First-principles data

Task: estimate the PBEsol result for a neutral Ni vacancy (6-fold site) in Ti6Ni7 in R-3m (52-atom cell, Ti-rich).
Answer: defect formation energy 1.7 eV